| Crystal | System | Functional | Remark | Result |
|---|---|---|---|---|
| thermal ALD of RuAl on Al-terminated RuAl(100) from Ru(dmbd)(CO)3, then Al(C2H5)3 | doses: 10 Pa for 2 s then 100 Pa for 10 s, with 5 s purges, dmbd: 2,3-dimethylbutadiene | a mean-field microkinetic model on RPBE//rev-vdW-DF2 (worse than guessing on published processes) | this model missed its lab check; growth from the precursor alone may be false; the model has no sink for the precursor's carbon, so any that stays limits growth; no growth of RuAl; that may be false, as this functional puts deposition too far uphill; not yet steady | net Al growth per cycle (400 °C) 0.0092 atoms/nm²; net Ru growth per cycle (400 °C) 0.00 atoms/nm² |
| thermal atomic layer deposition of TiAl on the Al-terminated (110) surface of γ-TiAl by sequential exposure to TiBr4 and AlH(CH3)2 | doses: 10 Pa for 2 s then 100 Pa for 10 s, with 5 s purges | a mean-field microkinetic model on RPBE//rev-vdW-DF2 (worse than guessing on published processes) | this model missed its lab check; some by-products' volatility is assumed; saturation is unsure, as dense layers rebuild the surface; the cycles deposit an excess of the co-reactant's metal, with solid C favoured; the amount may depend on the film's assumed reach; the co-reactant alone keeps depositing its own metal | net Al growth per cycle (400 °C) 250 atoms/nm²; net Ti growth per cycle (400 °C) 0.00 atoms/nm² |
| thermal ALD of CuAl2 on Al-terminated θ-CuAl2(001) from Cu(hfac)2, then Al(CH3)2Cl, then H2 | doses: 10 Pa for 2 s then 100 Pa for 10 s then 100 Pa for 10 s, with 5 s purges, hfac: hexafluoroacetylacetonate | a mean-field microkinetic model on optB88-vdW//rev-vdW-DF2 (worse than guessing on published processes) | this model missed its lab check; the precursor already loosens a ligand as it lands; the model has no sink for the precursor's carbon, so any that stays limits growth; saturation is unsure, as dense layers rebuild the surface; no growth of CuAl2, with solid C favoured; that may be false, as this functional puts deposition too far uphill; not yet steady | net Al growth per cycle (200 °C) -0.020 atoms/nm²; net Cu growth per cycle (200 °C) 0.026 atoms/nm²; net Al growth per cycle (300 °C) 0.025 atoms/nm²; net Cu growth per cycle (300 °C) 0.0052 atoms/nm² |
| thermal ALD recipe for Al3Ti that doses TiCl4, Al(N(CH3)2)3 and H2 in that order onto the Al-terminated Al3Ti(110) substrate | doses: 10 Pa for 2 s then 100 Pa for 10 s then 100 Pa for 10 s, with 5 s purges | a mean-field microkinetic model on r²SCAN+rVV10//rev-vdW-DF2 (worse than guessing on published processes) | this model missed its lab check; saturation is unsure, as dense layers rebuild the surface; no growth of Al3Ti, with solid TiC favoured; that may be false, as this functional puts deposition too far uphill; not yet steady; the outcome rests on a by-product's vapour pressure, which is very unsure | net Al growth per cycle (200 °C) 0.00 atoms/nm²; net Ti growth per cycle (200 °C) -0.024 atoms/nm² |